Relaxed structures from a DFT study of these cases:
- an O vacancy with added NH near the interface of SiO2 on the polar faces of GaN
- an O vacancy near the interface of SiO2 on the polar faces of GaN

They can include metastable forms and reference structures, such as a clean host or a free molecule. Learned potentials proposed many of the starting structures, and made any amorphous part.

A periodic cell (Ga79H7N76O72Si33, charge +2), relaxed in r2SCAN:
267
Lattice="11.4786 0 0 -0.4415 11.4701 0 0.483 -0.349 25.1699" pbc="T T T"
N 2.311 8.854 0.439
N 8.466 7.203 0.515
N 4.605 11.124 0.605
N 9.393 4.185 0.716
N 6.258 4.887 0.749
N 3.232 5.74 0.72
N 0.127 6.484 0.725
N 5.419 8.02 0.686
N 10.719 9.57 0.841
N 1.899 0.469 0.861
N 10.327 1.191 0.926
N 7.213 1.932 0.909
N 1.021 3.472 0.864
N 7.734 10.362 0.863
N 4.124 2.729 0.974
Ga 10.261 7.738 1.245
Ga 4.082 9.356 1.203
Ga 3.732 0.889 1.34
Ga 8.024 5.435 1.262
Ga 1.891 7.07 1.253
Ga 7.208 8.552 1.316
Ga 1.042 10.095 1.311
Ga 6.767 0.119 1.378
Ga 8.992 2.435 1.443
Ga 2.777 4.003 1.432
Ga 11.134 4.744 1.361
Ga 5.01 6.21 1.361
Ga 0.575 1.708 1.509
Ga 5.895 3.194 1.521
Ga 9.466 10.895 1.504
N 1.915 7.051 3.248
N 10.267 7.779 3.25
N 4.109 9.322 3.218
N 3.695 0.894 3.338
N 11.164 4.725 3.335
N 8.077 5.495 3.264
N 5.006 6.258 3.312
N 7.208 8.537 3.282
N 1.038 10.075 3.289
N 6.77 0.126 3.354
N 0.597 1.68 3.448
N 8.974 2.436 3.415
N 5.891 3.194 3.444
N 2.784 3.981 3.377
N 9.436 10.851 3.446
Ga 3.236 5.78 3.93
Ga 0.14 6.528 3.888
Ga 8.523 7.26 3.926
Ga 5.429 8.052 3.904
Ga 2.369 8.818 3.916
Ga 10.763 9.537 3.936
Ga 4.561 11.08 3.945
Ga 1.933 0.377 3.956
Ga 10.306 1.173 4.034
Ga 7.208 1.903 4.005
Ga 4.107 2.683 3.987
Ga 1.02 3.482 3.994
Ga 9.39 4.245 3.959
Ga 6.334 5.001 3.973
Ga 7.648 10.314 3.958
N 1.923 0.38 5.938
N 4.113 2.693 5.949
N 9.393 4.24 5.931
N 6.333 5.001 5.934
N 3.257 5.771 5.886
N 0.155 6.522 5.876
N 8.53 7.268 5.904
N 5.448 8.048 5.889
N 2.377 8.828 5.892
N 10.776 9.55 5.912
N 7.657 10.316 5.937
N 4.573 11.087 5.924
N 10.315 1.159 6.044
N 7.205 1.915 5.961
N 1.027 3.464 5.951
Ga 3.691 0.896 6.534
Ga 0.646 1.678 6.54
Ga 8.95 2.467 6.534
Ga 2.8 4.004 6.524
Ga 11.167 4.744 6.513
Ga 1.935 7.038 6.49
Ga 10.294 7.778 6.522
Ga 7.206 8.53 6.55
Ga 9.432 10.784 6.515
Ga 6.777 0.128 6.556
Ga 5.888 3.219 6.552
Ga 8.076 5.507 6.596
Ga 5.013 6.272 6.555
Ga 4.14 9.306 6.556
Ga 1.049 10.07 6.561
N 1.961 7.042 8.431
N 6.795 0.14 8.523
N 3.682 0.906 8.495
N 8.971 2.431 8.535
N 5.898 3.218 8.513
N 2.783 4.017 8.469
N 11.156 4.727 8.465
N 5.031 6.267 8.53
N 10.288 7.792 8.486
N 7.226 8.536 8.524
N 4.162 9.308 8.545
N 9.46 10.789 8.545
N 0.635 1.669 8.632
N 8.074 5.488 8.58
N 1.053 10.081 8.559
Ga 10.307 1.136 8.764
Ga 0.191 6.528 8.992
Ga 4.098 2.728 9.053
Ga 1.04 3.54 9.111
Ga 2.382 8.782 9.137
Ga 7.66 10.314 9.133
Ga 4.575 11.125 9.105
Ga 1.985 0.361 9.205
Ga 7.191 1.933 9.163
Ga 9.416 4.217 9.165
Ga 6.295 4.979 9.243
Ga 3.26 5.781 9.16
Ga 8.542 7.275 9.194
Ga 5.489 8.016 9.197
Ga 10.797 9.51 9.195
N 4.039 2.764 10.938
N 0.258 6.53 10.86
N 7.189 1.942 11.115
N 0.999 3.559 11.105
N 9.41 4.176 11.119
N 3.276 5.794 11.086
N 2.421 8.804 11.103
N 7.701 10.336 11.075
N 4.564 11.156 11.077
N 8.541 7.274 11.179
N 5.509 8.044 11.23
N 10.84 9.452 11.233
N 2.01 0.404 11.296
N 6.246 4.957 11.268
Ga 0.717 1.763 11.473
Ga 4.178 9.353 11.489
Ga 11.146 4.874 11.617
Ga 6.801 0.151 11.709
Ga 5.763 3.124 11.745
Ga 10.382 7.562 11.694
Ga 9.436 10.619 11.693
Ga 3.834 1.06 11.763
N 10.431 1.177 11.803
Ga 2.815 4.047 11.774
Ga 8.041 5.462 11.771
Ga 1.932 6.998 11.785
Ga 8.884 2.495 11.896
Ga 7.26 8.575 11.906
Ga 1.148 10.011 11.898
Ga 4.939 6.278 11.982
N 10.403 0.342 13.107
O 10.646 6.074 13.069
O 4.899 2.023 13.199
H 2.738 3.913 13.291
H 1.676 6.926 13.284
H 11.348 0.12 13.435
O 6.092 11.146 13.401
O 8.505 2.104 13.637
O 8.199 5.311 13.554
O 7.503 8.947 13.685
O 1.284 9.816 13.689
O 4.74 6.436 13.791
Si 9.606 5.609 14.261
Si 9.377 1.049 14.451
Si 6.938 10.27 14.453
Si 4.941 2.403 14.818
O 6.02 3.631 14.866
O 10.16 4.266 14.943
O 3.031 8.08 14.902
O 3.405 10.666 14.939
Si 2.256 9.504 14.955
O 8.212 11.19 14.974
Si 3.843 6.683 15.124
O 3.479 2.881 15.315
O 2.764 5.45 15.283
O 9.597 6.849 15.29
O 10.438 1.707 15.46
O 5.418 1.142 15.7
O 0.954 3.419 15.688
O 5.895 10.085 15.68
Si 2.461 3.991 15.931
Si 10.854 3.22 15.96
O 7.329 5.852 15.998
Si 4.61 11.045 15.974
Si 6.735 4.328 16.156
O 1.42 9.599 16.31
Si 8.468 6.955 16.442
O 4.694 6.792 16.534
O 8.118 8.531 16.645
O 7.869 3.305 16.686
O 10.403 9.909 16.866
O 5.572 4.457 17.278
O 10.298 3.368 17.482
O 2.593 4.102 17.509
Si 0.393 9.616 17.536
Si 8.929 9.66 17.508
O 4.119 10.822 17.486
O 7.985 10.959 17.697
Si 5.202 5.941 17.853
O 9.058 6.475 17.865
Si 8.758 3.21 18.056
O 0.439 8.178 18.296
O 0.82 10.812 18.557
O 6.543 6.445 18.663
O 8.51 1.816 18.811
Si 2.683 4.86 18.923
O 4.006 5.805 18.921
Si 4.784 -0.157 19.022
Si 7.917 0.323 19.008
O 9.298 9.205 19.022
O 6.325 0.303 19.138
O 8.281 4.37 19.084
Si 8.071 5.983 19.063
O 1.391 5.805 19.16
O 3.895 1.177 19.269
Si 0.929 7.301 19.576
O 2.81 3.658 19.973
O 3.946 10.065 19.998
Si 1.116 -0.141 20.1
O 2.217 8.035 20.215
O 1.582 1.39 20.346
Si 3.055 2.103 20.313
O 8.06 11.085 20.35
Si 9.349 10.113 20.378
O 8.54 6.627 20.456
O 10.61 11.112 20.511
O 11.177 7.143 20.637
Si 2.806 9.364 20.929
O 1.595 10.428 21.072
Si 9.719 7.368 21.291
O 9.405 8.95 21.486
O 3.933 2.194 21.668
O 5.349 0.047 22.319
O 3.222 8.917 22.444
Si 4.827 1.483 22.796
O 9.646 6.747 22.812
O 5.721 8.963 23.404
O 4.929 4.474 23.504
O 1.112 7.648 23.523
O 6.047 2.238 23.568
O 9.775 2.217 23.643
O 11.069 4.583 23.552
O 2.331 5.036 23.568
O 1.127 1.192 23.748
O 8.375 4.419 23.652
O 6.97 6.555 23.654
O 7.801 -0.25 23.819
O 4.273 6.914 23.805
Si 2.29 8.696 23.77
O 9.927 10.639 23.845
Ga 5.612 10.708 23.756
Ga 0.767 5.894 23.921
Si 8.526 7.036 23.94
O 8.311 8.625 23.861
O 1.653 10.199 23.889
O 3.709 1.034 23.958
Ga 6.611 4.002 23.955
Ga 10.864 0.884 24.107
Si 9.8 3.761 24.054
Si 3.783 5.382 24.086
Si 5.736 7.561 24.079
Si 2.322 0.28 24.263
Si 8.456 10.162 24.255
H 1.511 3.063 25.01
H 11.141 9.348 24.994
H 7.676 1.554 25.052
H 4.691 2.404 25.127

A periodic cell (Ga79H7N76O72Si33, charge +2), relaxed in r2SCAN:
267
Lattice="11.4786 0 0 -0.4415 11.4701 0 0.483 -0.349 25.1699" pbc="T T T"
N 2.319 8.861 0.439
N 8.473 7.215 0.515
N 4.609 11.13 0.613
N 9.397 4.197 0.711
N 3.24 5.748 0.727
N 0.133 6.494 0.722
N 5.424 8.025 0.692
N 6.265 4.898 0.754
N 10.725 9.575 0.834
N 1.906 0.476 0.853
N 10.331 1.201 0.914
N 7.213 1.94 0.905
N 1.026 3.483 0.859
N 7.736 10.369 0.856
N 4.125 2.735 0.968
Ga 4.086 9.361 1.218
Ga 8.033 5.449 1.272
Ga 1.894 7.078 1.265
Ga 10.267 7.747 1.253
Ga 7.214 8.561 1.324
Ga 1.045 10.102 1.316
Ga 6.775 0.127 1.39
Ga 3.733 0.895 1.354
Ga 8.996 2.446 1.44
Ga 2.778 4.011 1.442
Ga 11.139 4.755 1.364
Ga 5.013 6.221 1.377
Ga 0.58 1.717 1.502
Ga 5.895 3.201 1.526
Ga 9.471 10.902 1.497
N 4.11 9.326 3.228
N 3.697 0.899 3.34
N 11.166 4.731 3.33
N 8.078 5.503 3.269
N 5.005 6.264 3.324
N 1.917 7.054 3.258
N 10.269 7.783 3.253
N 7.209 8.543 3.286
N 1.041 10.078 3.286
N 6.771 0.129 3.354
N 0.602 1.686 3.428
N 8.971 2.446 3.398
N 5.887 3.199 3.445
N 2.786 3.985 3.38
N 9.438 10.853 3.425
Ga 0.14 6.53 3.908
Ga 8.527 7.268 3.943
Ga 5.434 8.058 3.928
Ga 2.368 8.823 3.935
Ga 1.931 0.382 3.971
Ga 10.308 1.175 4.031
Ga 7.212 1.906 4.016
Ga 4.104 2.685 4.009
Ga 1.019 3.48 4.004
Ga 9.396 4.246 3.971
Ga 6.335 5.003 3.987
Ga 3.235 5.778 3.955
Ga 10.763 9.546 3.951
Ga 7.657 10.32 3.975
Ga 4.564 11.085 3.965
N 1.916 0.384 5.929
N 1.021 3.464 5.942
N 9.395 4.247 5.929
N 6.327 5.005 5.94
N 3.251 5.764 5.91
N 0.15 6.523 5.889
N 8.528 7.278 5.911
N 5.45 8.051 5.906
N 2.374 8.83 5.904
N 10.771 9.559 5.91
N 7.66 10.324 5.934
N 4.569 11.092 5.933
N 10.309 1.165 5.98
N 7.198 1.917 5.956
N 4.1 2.696 5.963
Ga 11.171 4.734 6.543
Ga 1.927 7.043 6.512
Ga 10.292 7.794 6.545
Ga 6.78 0.129 6.579
Ga 3.674 0.894 6.565
Ga 0.615 1.674 6.582
Ga 8.963 2.453 6.554
Ga 5.882 3.219 6.566
Ga 2.772 3.995 6.569
Ga 8.076 5.513 6.605
Ga 5.007 6.276 6.583
Ga 7.211 8.552 6.582
Ga 4.136 9.314 6.58
Ga 1.038 10.085 6.587
Ga 9.436 10.824 6.559
N 1.958 7.039 8.45
N 6.797 0.129 8.537
N 3.671 0.895 8.515
N 0.632 1.661 8.538
N 8.951 2.446 8.482
N 5.872 3.222 8.514
N 2.74 4.002 8.518
N 11.171 4.705 8.494
N 10.292 7.788 8.501
N 7.228 8.553 8.548
N 9.466 10.805 8.507
N 8.059 5.503 8.57
N 5.015 6.266 8.553
N 4.161 9.307 8.557
N 1.048 10.085 8.566
Ga 0.186 6.511 9.011
Ga 10.3 1.163 9.056
Ga 7.193 1.938 9.147
Ga 4.081 2.715 9.074
Ga 9.401 4.211 9.148
Ga 2.373 8.793 9.149
Ga 4.577 11.125 9.138
Ga 1 3.438 9.222
Ga 3.242 5.761 9.184
Ga 8.542 7.278 9.216
Ga 5.496 8.021 9.226
Ga 10.776 9.536 9.223
Ga 7.712 10.335 9.194
Ga 1.937 0.394 9.252
Ga 6.292 4.973 9.259
N 10.263 1.178 10.926
N 0.26 6.507 10.88
N 4.015 2.754 10.957
N 7.151 1.951 11.091
N 9.388 4.203 11.085
N 3.259 5.753 11.123
N 2.429 8.781 11.108
N 7.786 10.361 11.14
N 4.571 11.147 11.113
N 8.542 7.266 11.188
N 5.526 8.042 11.243
N 10.831 9.468 11.246
N 1.969 0.396 11.285
N 0.924 3.411 11.251
N 6.242 4.947 11.268
Ga 4.184 9.342 11.509
Ga 11.133 4.834 11.643
Ga 6.836 0.155 11.719
Ga 8.949 2.41 11.678
Ga 10.379 7.59 11.694
Ga 9.585 10.902 11.746
Ga 3.78 1.038 11.759
Ga 0.452 1.537 11.822
Ga 5.747 3.111 11.755
Ga 2.745 3.981 11.795
Ga 8.043 5.449 11.786
Ga 1.925 6.995 11.773
Ga 7.309 8.618 11.918
Ga 1.144 10.018 11.888
Ga 4.952 6.268 11.984
O 10.657 6.065 13.073
O 4.9 2.044 13.213
N 11.034 0.347 13.281
H 2.778 3.952 13.329
H 1.694 6.926 13.292
O 8.924 2.003 13.443
O 6.191 11.269 13.445
O 8.207 5.313 13.569
O 7.442 8.942 13.709
O 1.391 9.82 13.679
O 4.794 6.398 13.796
H 11.228 11.216 13.816
Si 9.762 0.982 14.349
Si 9.619 5.609 14.269
Si 7.061 10.348 14.44
Si 4.961 2.435 14.824
O 8.45 11.158 14.814
O 6.054 3.653 14.877
O 3.093 8.074 14.854
Si 2.35 9.512 14.944
O 3.529 10.64 14.939
O 10.166 4.287 14.985
Si 3.894 6.683 15.112
O 3.499 2.919 15.32
O 2.785 5.478 15.27
O 9.618 6.869 15.279
O 10.478 1.728 15.585
O 5.423 1.195 15.737
O 0.971 3.475 15.721
O 6.063 10.218 15.72
Si 2.479 4.024 15.935
Si 10.872 3.25 16.003
O 7.347 5.891 16.009
Si 4.71 11.078 15.98
Si 6.767 4.358 16.163
O 1.517 9.599 16.306
Si 8.502 6.984 16.439
O 4.722 6.814 16.533
O 7.902 3.352 16.709
O 8.178 8.564 16.653
O 10.49 9.91 16.849
O 5.603 4.489 17.288
O 10.333 3.444 17.531
O 2.643 4.163 17.509
Si 0.474 9.614 17.521
Si 9.01 9.691 17.492
O 4.19 10.814 17.484
O 8.097 11.013 17.679
Si 5.243 5.976 17.855
O 9.09 6.498 17.864
Si 8.792 3.258 18.076
O 0.507 8.179 18.287
O 0.894 10.805 18.553
O 6.576 6.491 18.667
O 8.547 1.861 18.83
Si 2.738 4.899 18.929
O 4.05 5.857 18.931
Si 4.855 -0.154 19.011
Si 7.99 0.354 18.989
O 9.374 9.236 19.011
O 6.397 0.3 19.124
O 8.298 4.409 19.113
Si 8.102 6.019 19.064
O 1.442 5.823 19.207
O 3.968 1.184 19.262
Si 0.971 7.324 19.589
O 2.895 3.68 19.958
O 4.013 10.083 20.012
Si 1.176 -0.116 20.079
O 2.245 8.078 20.24
O 1.625 1.427 20.285
Si 3.104 2.118 20.274
O 8.127 11.115 20.336
Si 9.41 10.139 20.367
O 8.567 6.673 20.458
O 10.678 11.13 20.509
O 11.211 7.172 20.642
Si 2.855 9.403 20.936
O 1.673 10.499 21.078
Si 9.751 7.401 21.29
O 9.45 8.984 21.486
O 3.942 2.19 21.66
O 5.418 0.074 22.324
O 3.254 8.959 22.463
Si 4.827 1.492 22.787
O 9.669 6.772 22.815
O 5.725 8.969 23.415
O 4.939 4.471 23.512
O 11.082 4.59 23.546
O 1.145 7.644 23.505
O 9.781 2.228 23.639
O 6.036 2.271 23.561
O 8.391 4.433 23.64
O 2.341 5.028 23.577
O 1.139 1.203 23.743
O 6.983 6.558 23.661
O 7.802 -0.236 23.821
O 4.292 6.906 23.797
O 8.309 8.638 23.849
Si 2.301 8.708 23.77
Ga 5.616 10.707 23.789
O 9.929 10.651 23.84
O 3.725 1.003 23.937
Ga 0.778 5.901 23.918
Si 8.542 7.053 23.937
O 1.634 10.197 23.89
Ga 6.635 4.048 23.965
Ga 10.872 0.895 24.097
Si 9.813 3.771 24.051
Si 3.787 5.383 24.098
Si 5.748 7.564 24.087
Si 8.46 10.173 24.25
Si 2.322 0.277 24.258
H 7.68 1.555 25.048
H 1.518 3.082 25.004
H 11.152 9.348 24.987
H 4.686 2.411 25.123

A periodic cell (Ga79H7N76O72Si33, charge +2), relaxed in r2SCAN:
267
Lattice="11.4786 0 0 -0.4415 11.4701 0 0.483 -0.349 25.1699" pbc="T T T"
N 8.464 7.198 0.529
N 2.31 8.847 0.451
N 4.601 11.116 0.622
N 9.389 4.18 0.723
N 3.227 5.732 0.733
N 0.124 6.479 0.736
N 5.416 8.01 0.702
N 6.255 4.879 0.765
N 10.716 9.563 0.846
N 1.895 0.462 0.863
N 10.32 1.185 0.928
N 7.205 1.924 0.919
N 1.014 3.466 0.87
N 7.728 10.354 0.868
N 4.116 2.722 0.987
Ga 4.078 9.348 1.222
Ga 8.021 5.428 1.278
Ga 1.887 7.063 1.271
Ga 10.259 7.734 1.262
Ga 7.203 8.546 1.333
Ga 1.036 10.09 1.325
Ga 6.764 0.113 1.398
Ga 3.723 0.882 1.359
Ga 2.767 3.996 1.447
Ga 11.127 4.738 1.377
Ga 5.003 6.201 1.378
Ga 0.569 1.701 1.514
Ga 8.985 2.429 1.451
Ga 5.887 3.184 1.538
Ga 9.461 10.888 1.511
N 4.095 9.317 3.233
N 11.15 4.719 3.347
N 8.068 5.488 3.278
N 4.991 6.254 3.326
N 1.902 7.046 3.264
N 10.257 7.776 3.264
N 7.195 8.534 3.296
N 1.025 10.071 3.301
N 6.759 0.121 3.371
N 3.68 0.889 3.352
N 0.586 1.675 3.446
N 8.96 2.432 3.415
N 2.768 3.976 3.389
N 9.425 10.845 3.445
N 5.877 3.186 3.46
Ga 3.22 5.771 3.948
Ga 0.127 6.521 3.905
Ga 8.512 7.256 3.936
Ga 5.416 8.048 3.919
Ga 2.353 8.814 3.93
Ga 1.914 0.376 3.975
Ga 10.294 1.168 4.041
Ga 7.202 1.9 4.026
Ga 4.089 2.679 4.002
Ga 1.004 3.47 4.01
Ga 9.379 4.232 3.98
Ga 6.32 4.996 3.981
Ga 10.748 9.538 3.955
Ga 7.642 10.312 3.977
Ga 4.548 11.077 3.959
N 6.309 5.001 5.938
N 3.232 5.762 5.905
N 0.135 6.515 5.893
N 8.511 7.266 5.911
N 5.427 8.046 5.904
N 2.355 8.825 5.907
N 10.752 9.554 5.932
N 4.55 11.085 5.938
N 1.895 0.381 5.952
N 10.294 1.155 6.015
N 7.195 1.915 5.982
N 4.085 2.693 5.963
N 1.002 3.45 5.96
N 9.375 4.225 5.953
N 7.648 10.318 5.952
Ga 3.662 0.895 6.545
Ga 5.864 3.217 6.55
Ga 2.761 3.995 6.55
Ga 11.153 4.728 6.533
Ga 1.913 7.036 6.505
Ga 10.274 7.777 6.527
Ga 6.759 0.124 6.56
Ga 0.597 1.667 6.586
Ga 8.956 2.437 6.58
Ga 8.056 5.501 6.589
Ga 4.987 6.268 6.564
Ga 7.191 8.534 6.555
Ga 4.117 9.305 6.567
Ga 1.027 10.073 6.573
Ga 9.421 10.813 6.557
N 1.937 7.046 8.449
N 6.767 0.132 8.527
N 3.652 0.907 8.508
N 5.855 3.226 8.507
N 2.726 4.012 8.502
N 11.145 4.71 8.489
N 4.992 6.265 8.541
N 10.266 7.781 8.495
N 7.199 8.542 8.53
N 0.598 1.659 8.607
N 8.961 2.413 8.571
N 8.038 5.495 8.565
N 4.13 9.308 8.565
N 1.028 10.084 8.582
N 9.442 10.804 8.566
Ga 0.169 6.513 8.997
Ga 10.293 1.132 9.064
Ga 7.151 1.938 9.129
Ga 4.059 2.734 9.056
Ga 9.383 4.229 9.143
Ga 2.351 8.786 9.148
Ga 7.647 10.32 9.142
Ga 4.547 11.13 9.105
Ga 1.939 0.39 9.21
Ga 0.992 3.483 9.179
Ga 6.268 4.981 9.233
Ga 3.223 5.772 9.177
Ga 8.511 7.274 9.184
Ga 5.465 8.014 9.192
Ga 10.761 9.508 9.178
N 3.975 2.775 10.944
N 0.237 6.519 10.866
N 7.081 1.965 11.072
N 9.351 4.253 11.086
N 3.228 5.787 11.112
N 7.69 10.348 11.095
N 4.533 11.16 11.088
N 10.184 1.232 11.219
N 0.92 3.481 11.211
N 8.507 7.289 11.165
N 5.484 8.045 11.227
N 2.388 8.816 11.152
N 1.965 0.409 11.298
N 6.211 4.967 11.259
N 10.806 9.449 11.258
Ga 4.164 9.355 11.472
Ga 11.104 4.86 11.621
Ga 6.778 0.172 11.687
Ga 3.791 1.066 11.74
Ga 0.583 1.677 11.715
Ga 8.789 2.545 11.718
Ga 5.699 3.145 11.728
Ga 10.343 7.554 11.669
Ga 9.45 10.722 11.659
Ga 2.744 4.03 11.804
Ga 7.998 5.492 11.772
Ga 1.89 6.992 11.802
Ga 1.095 10.051 11.805
Ga 7.247 8.593 11.887
Ga 4.913 6.276 11.963
N 10.706 0.65 12.76
O 10.624 6.092 13.059
O 4.881 2.043 13.201
H 2.745 3.937 13.326
H 1.645 6.976 13.309
O 6.127 11.231 13.405
O 8.625 2.189 13.492
O 8.169 5.37 13.56
O 7.471 8.944 13.671
O 4.793 6.424 13.786
O 1.299 9.813 13.819
Si 9.604 1.124 14.153
Si 9.59 5.631 14.248
H 0.451 9.964 14.266
Si 7.062 10.351 14.371
O 8.473 11.2 14.62
Si 4.96 2.44 14.805
O 6.039 3.666 14.852
O 10.149 4.289 14.926
O 3.109 8.053 14.921
O 3.556 10.628 14.94
Si 3.937 6.646 15.133
Si 2.444 9.479 15.102
O 10.561 1.721 15.299
O 3.503 2.89 15.336
O 2.826 5.463 15.306
O 9.626 6.869 15.285
O 0.983 3.483 15.643
O 5.452 1.201 15.712
O 6.118 10.241 15.696
Si 10.889 3.222 15.883
Si 2.488 4.006 15.935
O 7.38 5.851 16.025
Si 4.765 11.094 15.978
Si 6.774 4.328 16.149
O 1.52 9.621 16.371
O 4.779 6.796 16.538
Si 8.516 6.962 16.452
O 7.897 3.29 16.662
O 8.175 8.539 16.664
O 10.501 9.851 16.815
O 5.614 4.449 17.278
O 10.34 3.305 17.413
O 2.595 4.109 17.515
Si 9.022 9.66 17.493
O 4.212 10.802 17.461
Si 0.447 9.588 17.586
O 8.115 10.986 17.652
Si 5.265 5.932 17.861
O 9.121 6.492 17.872
Si 8.81 3.193 18.014
O 0.518 8.141 18.303
O 0.834 10.797 18.59
O 6.602 6.426 18.675
O 8.556 1.818 18.798
Si 2.734 4.854 18.93
O 4.048 5.814 18.905
Si 4.859 -0.187 19.014
Si 7.997 0.316 18.973
O 8.362 4.361 19.047
O 9.434 9.244 19.006
O 6.405 0.26 19.097
Si 8.137 5.968 19.06
O 1.444 5.787 19.216
O 3.967 1.144 19.265
Si 0.983 7.285 19.616
O 2.909 3.643 19.958
O 4.012 10.035 19.985
Si 1.172 -0.133 20.134
O 2.263 8.043 20.237
O 1.643 1.4 20.325
Si 3.129 2.088 20.303
O 8.129 11.078 20.317
Si 9.421 10.118 20.389
O 8.595 6.606 20.458
O 10.677 11.115 20.578
O 11.218 7.147 20.659
Si 2.873 9.364 20.949
O 1.684 10.454 21.081
Si 9.754 7.357 21.311
O 9.43 8.939 21.477
O 3.988 2.18 21.663
O 5.353 0.023 22.341
O 3.257 8.912 22.465
Si 4.846 1.467 22.815
O 9.659 6.744 22.829
O 5.734 8.95 23.421
O 4.93 4.456 23.523
O 1.136 7.636 23.519
O 6.063 2.223 23.585
O 9.78 2.216 23.642
O 11.07 4.582 23.559
O 2.334 5.024 23.577
O 1.126 1.176 23.743
O 8.376 4.414 23.658
O 6.976 6.548 23.668
O 7.8 -0.258 23.821
O 4.279 6.9 23.816
Si 2.306 8.688 23.784
O 9.924 10.634 23.845
Ga 5.613 10.691 23.786
Ga 0.773 5.887 23.938
O 8.324 8.62 23.859
O 1.667 10.19 23.886
O 3.707 1.036 23.959
Ga 6.615 3.992 23.976
Si 8.531 7.032 23.955
Ga 10.862 0.88 24.115
Si 9.802 3.757 24.063
Si 3.784 5.369 24.101
Si 5.74 7.548 24.097
Si 2.323 0.272 24.267
Si 8.456 10.156 24.262
H 1.505 3.064 25.016
H 11.14 9.338 24.999
H 7.661 1.544 25.061
H 4.679 2.398 25.141
